| Compound | Case | Theory | Remark | Result |
|---|---|---|---|---|
| bare Ru(0001) | surface Ru atom (bonded to 9 Ru, and to N of the adsorbate; 0.1 Å above the adsorbate-free surface's top heavy atom; one of 3 alike) beside adsorbed atomic N, coverage 0.99 per nm² | PBEsol ΔSCF on r2SCAN+rVV10 geometries | - | Ru 3d5/2 core-level binding energy (CLBE, Fermi-level reference, aligned to one measured peak) 279.96 eV; Ru 3d5/2 CLS relative to the substrate component -0.03 eV |
| clean RuAl(110) surface | surface Ru atom (bonded to 6 Al and 4 Ru, and to C and W of the adsorbate; 0.1 Å above the adsorbate-free surface's top heavy atom; one of 2 alike) beside reacted W(CO)6 (split into C4O4W (on Al and Ru) and 2 × CO (on Ru)), adsorbed at an areal density of 1.00/nm² | r2SCAN ΔSCF on r2SCAN+rVV10 geometries | its lab check passed, but had no case like this; its calibration, in a metal, may not carry over; other products may be lower | Ru 3d5/2 core-level binding energy (CLBE, Fermi-level reference, aligned to one measured peak) 279.16 eV |
| bare (110)-oriented molybdenum surface | Ru atom (in C8H10O2Ru; bonded to 6 C, and to 3 Mo of the surface) of the adsorbed product of the step Ru(dmbd)(CO)3 → Ru(dmbd)(CO)2* + CO* (dmbd = 2,3-dimethylbutadiene), adsorbed at an areal density of 0.89/nm² | PBEsol ΔSCF on r2SCAN+rVV10 geometries | its lab check passed, but had no case like this; its calibration, in a metal, may not carry over; the product may have lower forms; less sure for a transition metal in a compound | Ru 3d5/2 core-level binding energy (CLBE, Fermi-level reference, aligned to one measured peak) 280.19 eV |